Formula	Symmetry	Case	Theory	Remark	Result
Ti3PtSi4	Pm	-	r²SCAN	-	density of states within about 0.2 eV of the Fermi level 0.556 states/eV per atom
GeSc2Se2Te2	R3m	+3% biaxial strain in the (0001) plane, other dimensions held	r²SCAN	-	density of states within about 0.2 eV of the Fermi level 0.205 states/eV per atom
MoCo₂	Fd-3m, cubic	-	GGA-PBEsol	-	density of states within about 0.2 eV of the Fermi level 1.704 states/eV per atom; spin polarisation near the Fermi level -17.00 %; largest spin moment on one atom 0.517 μB
IrCuGe₂	Pnnm, orthorhombic	-	GGA-PBE	-	density of states within about 0.2 eV of the Fermi level 0.397 states/eV per atom
La₂TiRuO₆	P4/mmm, tetragonal	at p = 4 GPa	r²SCAN	-	density of states within about 0.2 eV of the Fermi level 0.256 states/eV per atom
Ta₂WSi₆	C222, orthorhombic	-	SCAN	-	density of states within about 0.2 eV of the Fermi level 0.260 states/eV per atom
NiSi	P4/mmm, tetragonal	-	SCAN	-	density of states within about 0.2 eV of the Fermi level 0.357 states/eV per atom
In₂BAs₃	P3m1, trigonal	-	GGA-PBE	-	density of states within about 0.2 eV of the Fermi level 0.070 states/eV per atom
WReS₃Te	P3m1, trigonal	-	r²SCAN+rVV10	-	density of states within about 0.2 eV of the Fermi level 0.342 states/eV per atom
W₄FeNiB₄	C2/m, monoclinic	+3% (100) biaxial strain	LDA	-	density of states within about 0.2 eV of the Fermi level 0.410 states/eV per atom
Hf₂Zr₂CN₃	R3m, rhombohedral	-	LDA	-	density of states within about 0.2 eV of the Fermi level 0.284 states/eV per atom
Heusler ZnCo₂Ge	-	keeping the FeCo₂Ge lattice	vdW-DF-cx	-	density of states within about 0.2 eV of the Fermi level 0.661 states/eV per atom; mean Fermi velocity 2.609 10⁵ m/s; largest spin moment on one atom 0.043 μB
ZrWGe₂Si₂	Amm2, orthorhombic	-	GGA-PBE	-	density of states within about 0.2 eV of the Fermi level 0.362 states/eV per atom
Hg₃SnSe₂Te₂	Pmmm, orthorhombic	-	GGA-PBE	-	density of states within about 0.2 eV of the Fermi level 0.305 states/eV per atom
L12 LaSn₃	Pm-3m, cubic	+0.75% uniaxial deformation along [001]	GGA-PBEsol	doubtful	density of states within about 0.2 eV of the Fermi level 0.593 states/eV per atom
BiSb	F-43m, cubic	-	GGA-PBEsol	-	density of states within about 0.2 eV of the Fermi level 0.499 states/eV per atom
GaTaCGe	P3m1, trigonal	+2% biaxial strain in (0001), no Poisson relaxation	GGA-PBE	-	density of states within about 0.2 eV of the Fermi level 0.445 states/eV per atom; energy relative to the unstrained cell 9.240 meV/atom; mean in-plane stress, positive in tension 4.328 GPa
Sc₃RuC₄	Immm, orthorhombic	-	GGA-PBEsol	-	density of states within about 0.2 eV of the Fermi level 0.353 states/eV per atom
Co₃Fe	Pm-3m, cubic	-	GGA-PBEsol	-	density of states within about 0.2 eV of the Fermi level 1.085 states/eV per atom; spin polarisation near the Fermi level -56.82 %; shear modulus (Hill average) 100.3 GPa; Young's modulus (Hill average) 262.1 GPa; elastic constant C11 301.1 GPa; elastic constant C12 188.2 GPa
SrCu₂As₂	I4/mmm, tetragonal	keeping the SrPd₂As₂ lattice	LDA	-	density of states within about 0.2 eV of the Fermi level 0.304 states/eV per atom
PtPdTe₂Se₂	Pm, monoclinic	+1.2% uniaxial deformation along [010]	GGA-PBE	-	density of states within about 0.2 eV of the Fermi level 0.415 states/eV per atom
Ti₄VCN₄	Immm, orthorhombic	+1.6% biaxial strain in (001), no Poisson relaxation	GGA-PBEsol	-	density of states within about 0.2 eV of the Fermi level 0.481 states/eV per atom; energy relative to the unstrained cell 10.34 meV/atom; mean in-plane stress, positive in tension 10.96 GPa
FeCoNi	I4mm, tetragonal	-	r²SCAN	-	density of states within about 0.2 eV of the Fermi level 0.766 states/eV per atom; mean Fermi velocity 3.075 10⁵ m/s; spin polarisation near the Fermi level -62.81 %; largest spin moment on one atom 3.046 μB
InBSeF₄	F-43m, cubic	-	r²SCAN	-	density of states within about 0.2 eV of the Fermi level 0.063 states/eV per atom